First-principles data

Q: What does rev-vdW-DF2 give for NbBr2F2 [Cmmm]?
A: The heat of formation is -1.98 eV/atom.